{"formula": "HfZrPd₄In₂", "sg": "P-6m2", "xc": "HSE", "DOS within ~0.2 eV of E_F [states/eV per atom]": 0.489}